{"compound": "Mg₂Ir₂Ge₃", "space_group": "C2/m", "method": "r2SCAN", "ε2 at 0.5 eV excluding the intraband (Drude) term": 34, "ε2 at 0.75 eV excluding the intraband (Drude) term": 28, "ε2 at 1 eV excluding the intraband (Drude) term": 21, "ε2 at 1.25 eV excluding the intraband (Drude) term": 20, "ε2 at 1.5 eV excluding the intraband (Drude) term": 17, "ε2 at 2 eV excluding the intraband (Drude) term": 14}
{"compound": "YScIr2Ge4", "space_group": "Immm", "method": "r2SCAN", "ε2 at 0.5 eV excluding the intraband (Drude) term": 44, "ε2 at 0.75 eV excluding the intraband (Drude) term": 32, "ε2 at 1 eV excluding the intraband (Drude) term": 24, "ε2 at 1.25 eV excluding the intraband (Drude) term": 18, "ε2 at 1.5 eV excluding the intraband (Drude) term": 16, "ε2 at 2 eV excluding the intraband (Drude) term": 15}
{"compound": "Ti₂MoFe₅B₂", "space_group": "P4/mbm", "method": "r2SCAN", "ε2 at 0.5 eV excluding the intraband (Drude) term": 4.3, "ε2 at 0.75 eV excluding the intraband (Drude) term": 11, "ε2 at 1 eV excluding the intraband (Drude) term": 26, "ε2 at 1.25 eV excluding the intraband (Drude) term": 45, "ε2 at 1.5 eV excluding the intraband (Drude) term": 42, "ε2 at 2 eV excluding the intraband (Drude) term": 44}
{"compound": "Y₅TeSe₅", "space_group": "C2/m", "method": "r2SCAN+rVV10", "ε2 at 0.5 eV excluding the intraband (Drude) term": 12, "ε2 at 0.75 eV excluding the intraband (Drude) term": 18, "ε2 at 1 eV excluding the intraband (Drude) term": 5.8, "ε2 at 1.25 eV excluding the intraband (Drude) term": 3.5, "ε2 at 1.5 eV excluding the intraband (Drude) term": 2.2, "ε2 at 2 eV excluding the intraband (Drude) term": 1.3}
{"compound": "Y5Mg4Ru", "space_group": "P4/mmm", "method": "r2SCAN", "ε2 at 3 eV excluding the intraband (Drude) term": 11, "ε2 at 5 eV excluding the intraband (Drude) term": 5.3}
{"compound": "BiSn₄TeSe₂", "space_group": "P2/m", "method": "r2SCAN+rVV10", "ε2 at 0.5 eV excluding the intraband (Drude) term": 37, "ε2 at 0.75 eV excluding the intraband (Drude) term": 19, "ε2 at 1 eV excluding the intraband (Drude) term": 14, "ε2 at 1.25 eV excluding the intraband (Drude) term": 45, "ε2 at 1.5 eV excluding the intraband (Drude) term": 74, "ε2 at 2 eV excluding the intraband (Drude) term": 40}
{"compound": "Zr₂Ni₂Bi", "space_group": "P4/mbm", "method": "r2SCAN", "ε2 at 3 eV excluding the intraband (Drude) term": 17, "ε2 at 5 eV excluding the intraband (Drude) term": 9.3}
{"compound": "La2ZrPt4Ge3", "space_group": "P-4m2", "method": "r2SCAN", "ε2 at 3 eV excluding the intraband (Drude) term": 12, "ε2 at 5 eV excluding the intraband (Drude) term": 9.2}